Simulation summary

Crystal, Symmetry, System, Method, Remark, Result
Ti2VC, P63/mmc, -, WC, -, volume 13 Å³/atom
Mo4Al3, "P6/mmm, #191", -, PET-MAD-S 1.6 (machine-learned potential), -, formation energy -0.1 eV/atom
MgAt2, "P4_2/nmc, #137", -, rVV10, -, shear modulus (Hill average) 5.51 GPa; Young's modulus (Hill average) 14.75 GPa; elastic constant C11 31.11 GPa; elastic constant C12 4.73 GPa; elastic constant C13 11.62 GPa
ZrS, "P4/nmm, #129", (001) plane strained biaxially by +2%, HSE06, doubtful, mean Fermi velocity 5.852 10⁵ m/s; energy relative to the unstrained cell 7.620 meV/atom